Simulation summary

unfunctionalized RuO$_{2}$(110), ordered monolayer of the carboxylic acid C19H38O2 (R-COOH → RCOO* + H*, R = octadecyl, H* on a surface anion), molecular coverage 2.55 nm⁻², 1 per periodic cell by rev-vdW-DF2 (remark: not checked against measurements; r2SCAN+rVV10's magnetism here may be an artefact; without spin, though the layer may be magnetic) => SAM formation energy per molecule vs the unfunctionalized surface and gas-phase precursor (negative if exothermic) -4.06 eV, reaction energy per unit area relative to the uncoated surface and gas-phase molecules (negative = favorable) -10.4 eV/nm²
bare (101) surface of anatase TiO$_{2}$, ordered monolayer of the phosphonic acid C12H24F3O3P (R-PO(OH)2 → RPO3H* + H*, R = 12,12,12-trifluorododecyl, H* on a surface anion), molecular coverage 3.88 nm⁻², 3 per periodic cell by optB88-vdW on rev-vdW-DF2 geometries (remark: not checked against measurements; protons moved, so the layer isn't quite the equation's product) => SAM formation energy per molecule vs the unfunctionalized surface and gas-phase precursor (negative if exothermic) -3.61 eV
unfunctionalized NiAl(110), ordered monolayer of the phosphonic acid C18H39O3P (R-PO(OH)2 → RPO3H* + ½ H2, R = octadecyl), molecular coverage 3.46 nm⁻², 2 per periodic cell by BEEF-vdW on rev-vdW-DF2 geometries (remark: not checked against measurements) => SAM formation energy per molecule vs the unfunctionalized surface and gas-phase precursor (negative if exothermic) -2.97 eV, substrate workfunction (WF) before SAM deposition 4.90 eV
bare Au(111), ordered monolayer of the carboxylic acid C12H24O3 (R-COOH → RCOO* + ½ H2, R = 11-hydroxyundecyl), 4.58 molecules per nm², 1 per cell by BEEF-vdW on rev-vdW-DF2 geometries (remark: not checked against measurements; without the herringbone reconstruction) => SAM formation energy per molecule vs the unfunctionalized surface and gas-phase precursor (negative if exothermic) -0.24 eV, substrate workfunction (WF) before SAM deposition 5.34 eV
unfunctionalized AlN(10$\bar{1}$0), ordered monolayer of the phosphonic acid C12H11O3P (R-PO(OH)2 → RPO3H* + H*, R = biphenyl-4-yl, H* on a surface anion), molecular coverage 3.24 nm⁻², 1 per periodic cell by BEEF-vdW on rev-vdW-DF2 geometries (remark: not checked against measurements; protons moved, so the layer isn't quite the equation's product) => SAM formation energy per molecule vs the unfunctionalized surface and gas-phase precursor (negative if exothermic) -6.78 eV
bare tetragonal SrTiO3(001), TiO2-ended, ordered monolayer of the phosphonic acid C18H39O3P (R-PO(OH)2 → RPO3H* + H*, R = octadecyl, H* on a surface anion), molecular coverage 3.3 nm⁻², 1 per periodic cell by r2SCAN+rVV10 on rev-vdW-DF2 geometries (remark: not checked against measurements) => SAM formation energy per molecule vs the unfunctionalized surface and gas-phase precursor (negative if exothermic) -4.92 eV
bare GaN(10-10), ordered monolayer of the phosphonic acid C11H23O3P (R-PO(OH)2 → RPO3H* + H*, R = undec-10-enyl, H* on a surface anion), 2.43 molecules per nm², 2 per cell by BEEF-vdW on rev-vdW-DF2 geometries (remark: not checked against measurements; protons moved, so the layer isn't quite the equation's product) => SAM formation energy per molecule vs the unfunctionalized surface and gas-phase precursor (negative if exothermic) -5.33 eV
clean Cu(110), ordered monolayer of the amine C10H6F17N (R-NH2 → RNH2*, R = 1H,1H,2H,2H-perfluorodecyl), molecular coverage 3.72 nm⁻², 2 per periodic cell by r2SCAN+rVV10 on rev-vdW-DF2 geometries (remark: not checked against measurements; a thicker slab binds a little more weakly) => SAM formation energy per molecule vs the unfunctionalized surface and gas-phase precursor (negative if exothermic) -1.88 eV
clean Pt(111), ordered monolayer of the alcohol C4H10O (R-OH → RO* + ½ H2, R = butyl), molecular coverage 4.28 nm⁻², 2 per periodic cell by optB88-vdW on rev-vdW-DF2 geometries (remark: not checked against measurements) => SAM formation energy per molecule vs the unfunctionalized surface and gas-phase precursor (negative if exothermic) -0.04 eV
bare (0001) surface of θ-TaN ending in an Ta layer, ordered monolayer of the phosphonic acid C18H39O3P (R-PO(OH)2 → RPO3H* + ½ H2, R = octadecyl), molecular coverage 3.36 nm⁻², 1 per periodic cell by rev-vdW-DF2 (remark: not checked against measurements; the uncoated surface has a lower, rebuilt form; a packing that reacted further is lower, so the layer may not last) => SAM formation energy per molecule vs the unfunctionalized surface and gas-phase precursor (negative if exothermic) -4.35 eV, reaction energy per unit area relative to the uncoated surface and gas-phase molecules (negative = favorable) -14.6 eV/nm²
clean Re(0001), ordered monolayer of the phosphonic acid C6H7O3P (R-PO(OH)2 → RPO3H* + ½ H2, R = phenyl), molecular coverage 5.08 nm⁻², 2 per periodic cell by optB88-vdW on rev-vdW-DF2 geometries (remark: not checked against measurements) => SAM formation energy per molecule vs the unfunctionalized surface and gas-phase precursor (negative if exothermic) -2.93 eV